Simulation summary

When GaAlAs2 in the P-4m2 structure with 3.12% substitution of As by C (6.8×10²⁰ cm⁻³) (ordered alloy supercell, periodic charge-neutral doping, pristine r2SCAN lattice constants, SOC not included) is calculated with HSE06 on r²SCAN geometries (remark: not checked against measurements), the Fermi level below the valence band edge is 0.187 eV and the Fermi level below the conduction band edge is 1.955 eV. When N-doped ZnTe (F-43m, 2.8×10²⁰ cm⁻³, 1.56% of Te sites substituted) (ordered neutral dopants, r2SCAN+rVV10 lattice parameters of the pristine host, spin-orbit coupling neglected) is calculated with TASK on r²SCAN geometries (remark: not checked against measurements), the Fermi level below the valence band edge is 0.097 eV. We ran TASK on r²SCAN geometries on Mg-doped BAs (F-43m, 6.25% of B sites substituted, 2.3×10²¹ cm⁻³) (periodic dopants in the neutral charge state, lattice vectors of the r2SCAN-relaxed undoped host, spin-orbit effects omitted) (remark: not checked against measurements; the Fermi level is uncertain) and found that its Fermi level below the valence band edge is 0.535 eV and its Fermi level below the conduction band edge is 1.879 eV. When Mg-doped GaSb (F-43m, 6.25% of Ga sites substituted, 1.1×10²¹ cm⁻³) (ordered neutral dopants, r2SCAN+rVV10 lattice parameters of the pristine host, spin-orbit coupling neglected) is calculated with HSE06 on r²SCAN geometries (remark: not checked against measurements), the Fermi level below the valence band edge (undoped host with as many holes in jellium) is 0.388 eV. When Ge-doped BAs (F-43m, 3.12% of As sites substituted, 1.1×10²¹ cm⁻³) (periodic dopants in the neutral charge state, lattice vectors of the r2SCAN-relaxed undoped host, spin-orbit effects omitted) is calculated with r2SCAN meta-GGA (remark: not checked against measurements), the Fermi level below the valence band edge (undoped host with as many holes in jellium) is 0.390 eV. We ran HSE06 on r²SCAN geometries on Sn-doped InAs (F-43m, 5.6×10²⁰ cm⁻³, 3.12% of As sites substituted) (ordered neutral dopants, r2SCAN+rVV10 lattice parameters of the pristine host, spin-orbit coupling neglected) (remark: not checked against measurements) and found that its Fermi level below the valence band edge (undoped host with as many holes in jellium) is 0.193 eV. We ran HSE06 on r²SCAN geometries on Ge-doped AlSb (F-43m, 6.25% of Sb sites substituted, 1.1×10²¹ cm⁻³) (ordered neutral dopants, r2SCAN+rVV10 lattice parameters of the pristine host, spin-orbit coupling neglected) (remark: not checked against measurements) and found that its Fermi level below the valence band edge is 0.273 eV and its Fermi level below the conduction band edge is 1.940 eV. We ran LAK on r²SCAN geometries on InAlP2 in the P-4m2 structure with 3.12% substitution of Al by Cd (3.4×10²⁰ cm⁻³) (ordered alloy supercell, periodic charge-neutral doping, pristine r2SCAN lattice constants, SOC not included) (remark: not checked against measurements) and found that its Fermi level below the valence band edge (undoped host with as many holes in rigid bands) is 0.142 eV and its density of states at the Fermi level (undoped host with as many holes in rigid bands) is 4.5e+21 per eV per cm³. We ran LAK on r²SCAN geometries on InAlP2 (P-4m2) with Cd on 12.5% of the In sites (1.4×10²¹ cm⁻³) (ordered alloy, periodic array of neutral dopants, at the undoped r2SCAN lattice, no spin-orbit coupling) (remark: not checked against measurements) and found that its Fermi level below the valence band edge (undoped host with as many holes in rigid bands) is 0.282 eV and its density of states at the Fermi level (undoped host with as many holes in rigid bands) is 9.7e+21 per eV per cm³. When Ge-doped InSb (F-43m, 4.5×10²⁰ cm⁻³, 3.12% of Sb sites substituted) (ordered neutral dopants, r2SCAN+rVV10 lattice parameters of the pristine host, spin-orbit coupling neglected) is calculated with r2SCAN meta-GGA (remark: not checked against measurements), the Fermi level below the valence band edge (undoped host with as many holes in rigid bands) is 0.200 eV and the density of states at the Fermi level (undoped host with as many holes in rigid bands) is 3.6e+21 per eV per cm³. We ran r2SCAN meta-GGA on GaAlAs2 (P-4m2) with Si on 3.12% of the As sites (6.8×10²⁰ cm⁻³) (ordered alloy, periodic array of neutral dopants, at the undoped r2SCAN lattice, no spin-orbit coupling) (remark: not checked against measurements) and found that its Fermi level below the valence band edge (undoped host with as many holes in jellium) is 0.185 eV. When γ-InSe (R3m) with P on 6.25% of the Se sites (1.1×10²¹ cm⁻³) (bulk layered crystal, periodic array of neutral dopants, site beside 3 In (in its layer's lower half, along z), at the undoped r2SCAN+rVV10 lattice, site symmetry 3m, no spin-orbit coupling) is calculated with r²SCAN on r²SCAN+rVV10 geometries (remark: not checked against measurements; another form is close in energy, and other methods may prefer it), the Fermi level below the valence band edge (undoped host with as many holes in rigid bands) is 0.465 eV and the density of states at the Fermi level (undoped host with as many holes in rigid bands) is 4.1e+21 per eV per cm³.